First-principles data

According to rev-vdW-DF2, monoclinic rubidium carbodiimide in C2/m, #12 has a density of 3.44 g/cm³ and an energy above competing phases of -266 meV/atom. At the r2SCAN level, TlGdSe2 in R-3m shows a density of 7.26 g/cm³, an energy above competing phases of -49 meV/atom and a cohesive energy of 4.37 eV/atom. As measured, TlGdSe2 (monoclinic) has a density of 7.13 g/cm³ (X-ray). According to r2SCAN, tetragonal LaPd<sub>4</sub>In<sub>2</sub> in I4/mmm, #139 has a density of 9.78 g/cm³, an energy above competing phases of 0 meV/atom, a cohesive energy of 4.34 eV/atom and a states at Fermi level of 0.44 per eV per atom. At the r2SCAN+rVV10 level, orthorhombic TaNi<sub>5</sub> in Cmmm, #65 shows a density of 11.56 g/cm³, an energy above competing phases of 29 meV/atom, a cohesive energy of 5.66 eV/atom and a states at Fermi level of 0.72 per eV per atom. According to r2SCAN+U, PrVO3 in P21/c has a density of 6.62 g/cm³. In the lab, PrVO3 (perovskite, Pnma) shows a density of 6.759 g/cm³ (from unit-cell volume). At the r2SCAN level, tetragonal Ni<sub>4</sub>CuAl<sub>3</sub> in P4/mmm, #123 shows a density of 6.87 g/cm³, an energy above competing phases of 24 meV/atom, a cohesive energy of 4.66 eV/atom and a states at Fermi level of 0.47 per eV per atom. At the r2SCAN level, L12 trititanium aluminide shows a density of 4.27 g/cm³ and a states at Fermi level of 0.95 per eV per atom. In the lab, Ti3Al (P63/mmc) shows a density of 4.2 g/cm³. According to r2SCAN, hexagonal Mg<sub>5</sub>(PO<sub>4</sub>)<sub>3</sub>F in P6<sub>3</sub>/m, #176 has a density of 3.28 g/cm³, an energy above competing phases of 49 meV/atom and a cohesive energy of 5.44 eV/atom.